DFT results

Q: What does GW (G₀W₀@r²SCAN) give for LuTiTaO6 (space group Pna21) (start: r²SCAN)?
A: The computed E_g is 5.7 eV.

Q: What does DFT (r2SCAN) give for HgPd (space group Cmcm, #63)?
A: The ρ is 14.04 g/cm^3, the energy above the convex hull of competing phases is 51 meV/atom, the crystal binding energy relative to isolated atoms is 2.46 eV per atom and the N(E_F) is 0.30 per eV per atom.
In the lab, HgPd (potarite, P4/mmm) shows a density of 15.09 g/cm³ (calculated from cell, X-ray).